First-principles data

hexagonal SrHgSn (No. 186), (11-20)-oriented surface, 4.9 Å thick film
functional: hybrid DFT (HSE06)
ionization energy: 3.23 eV

trigonal K6O2Se (No. 162), (11-20)-oriented surface, 13.8 Å thick film
functional: DFT (r2SCAN)
ionization energy: 2.02 eV